Computed values

DFT-PBE gives ordered Hf0.25Zr0.75O2 (space group I-42m) (-3.6% biaxial strain in the (001) plane) a strain along the (001) plane normal of 2.002 %.
DFT (LDA) predicts that NbWCo6 (space group P-6m2) (spins ferromagnetic) (remark: doubtful: the smearing may have much effect on the result) has a density of states N(E) averaged over approximately E_F ± 0.2 eV of 1.046 states/eV per atom and a max. atomic spin moment m_s of 0.002 Bohr magnetons.
SevenNet-0 (machine-learned potential) gives Ru11Co (space group Pmm2) an average volume per atom of 14 Å^3/atom.
DFT (LDA) gives B2 rhodium aluminide (space group Pm-3m) a density of states N(E) averaged over approximately E_F ± 0.2 eV of 0.273 states/eV per atom and an average band velocity magnitude at E_F of 5.623 10⁵ m/s.
DFT-PBEsol predicts that HfZr2GeO8 (space group C222) has a ρ_calc of 5.901 g/cc, an average nearest-neighbour interatomic distance of 1.977 angstrom, an a-axis lattice constant of 5.514 angstrom, a unit cell dimension b of 10.38 angstrom, a c-axis lattice parameter of 5.524 angstrom and a mean distance d_avg of the 6 nearest atoms from the Ge site of 1.931 angstrom.
DFT (LDA) predicts that In6AsPO8 (space group P23) (on the lattice of Li6AsPO8) has a density of states N(E) averaged over approximately E_F ± 0.4 eV of 0.233 states/eV per atom.
revPBE predicts that a sheet of Mo2Se3S has a calculated bandgap of 1.5 eV.
rev-vdW-DF2 gives CsOs2O6 (space group Fd-3m) an average volume per atom of 15 Å^3/atom.
DFT-PBE gives ordered Hf0.5Zr0.5O2 (space group I4_1/a) an average volume per atom of 11 Å^3/atom.
DFT-PBEsol predicts that cubic zirconia has a ΔH_f of -3.5 eV per atom. Experimentally, ZrO2 (monoclinic, P21/c) has a formation enthalpy of -1101 kJ/mol.
DFT-PBEsol gives Ba2SrTi3O9 (space group P4/mmm) a calculated bandgap of 1.8 eV.
DFT-PBE gives titanium monosilicide (space group Cmmm) (+1% biaxial strain in the (100) plane) a density of states N(E) averaged over approximately E_F ± 0.2 eV of 0.595 states/eV per atom, a strain energy of 1.398 meV atom⁻¹ and a direction-averaged in-plane stress σ_ip (positive for tension) of 1.794 GPa.
MACE-MPA-0 (machine-learned potential) predicts that Fe2Ni3Zn (space group P4/mmm) has a ΔH_f of -0.1 eV per atom.
HSE03 gives Sc2Se2Te (space group R-3m) a calculated smallest direct gap of 2.168 eV.
DFT-PBEsol gives Ta2Nb2VN5 (space group C2/m) a density of states N(E) averaged over approximately E_F ± 0.2 eV of 0.466 states/eV per atom.
DFT-PBEsol gives a two-dimensional crystal of GeSc2Se2Te2 an average nearest-neighbour interatomic distance of 2.714 angstrom, a vertical distance between the top and bottom atoms of 10.59 angstrom, an a-axis lattice constant of 3.913 angstrom and a mean distance d_avg of the 6 nearest atoms from the Sc site of 2.835 angstrom.
DFT-PBE predicts that Ge7C (space group P3m1) (remark: doubtful: the k-mesh, or the interpolation on it, may be too coarse) has a density of states N(E) averaged over approximately E_F ± 0.2 eV of 0.087 states/eV per atom.
EAM (force field) predicts that WMo3 (space group R-3m) (-2.4% uniaxial strain along [1-100]) has an average volume per atom of 16 Å^3/atom.
WC gives a two-dimensional crystal of lead chloride (+1.5% biaxial strain in its plane) a lowest zone-centre optic mode frequency (negative when imaginary) of 82.74 cm^-1.
DFT-PBEsol predicts that Zr6CP5 (space group C2/m) has a ρ_calc of 5.763 g/cc, an average nearest-neighbour interatomic distance of 2.461 angstrom, an a-axis lattice constant of 6.320 angstrom, a unit cell dimension b of 10.91 angstrom, a c-axis lattice parameter of 6.327 angstrom and a lattice angle β of the conventional cell of 109.4 °.
PET-MAD-S 1.6 (machine-learned potential) predicts that TlAlAs2 (space group P4/mmm) (at 1.5 GPa) has a lowest zone-centre optic mode frequency (negative when imaginary) of 36.86 cm^-1.
DFT-PBEsol gives FePtPd2 (space group Fm-3m) (at 4 GPa) an average volume per atom of 14 Å^3/atom.
DFT-PBEsol gives orthorhombic tridymite (SiO2) (space group C2221) (-1.5% uniaxial strain along [010]) an average electron effective mass of 0.55 m₀. In the lab, SiO2 (amorphous) shows an electron mass of 0.5 m_e (film, tunnelling effective mass, thermally grown thin oxide, Fowler-Nordheim tunnelling).
r²SCAN+D3(BJ)-ATM gives BiSb3SeTe5 (space group Cm) a harmonic average of the effective mass of holes over crystal directions of 0.207 m₀.
DFT-PBEsol gives LaCeCu2Sn2 (space group P-6m2) a ΔH_f of -0.5 eV per atom.
MACE-MPA-0 (machine-learned potential) gives TiPbCSn (space group Pmm2) a ΔH_f of 0.8 eV per atom.
vdW-DF-C09 predicts that SnMoS4 (space group P-6m2) (+2.4% biaxial strain in the (0001) plane, other dimensions held) has a strain energy of 15.90 meV atom⁻¹ and a direction-averaged in-plane stress σ_ip (positive for tension) of 5.209 GPa.
SevenNet-0 (machine-learned potential) gives Co2PI (space group P-6m2) (at 15 GPa) an average volume per atom of 15 Å^3/atom.
DFT-PBE gives HfSi4C5 (space group R3m) an average volume per atom of 12 Å^3/atom.
DFT (LDA) predicts that ordered In0.75Ga0.25Se (space group P3m1) (remark: doubtful: it includes the strain energy of another functional's geometry) has a ΔH_f of -0.5 eV per atom.
DFT-PBEsol gives vacancy-ordered double perovskite cesium tin(IV) iodide (-2% uniaxial strain along [001]) (remark: without LO-TO splitting) an ω_max(Γ) of 159 cm^-1.
DFT-PBE predicts that α-GeTe (space group R3m) (+1.6% biaxial strain in the (0001) plane) has a strain energy of 3.577 meV atom⁻¹ and a direction-averaged in-plane stress σ_ip (positive for tension) of 1.354 GPa.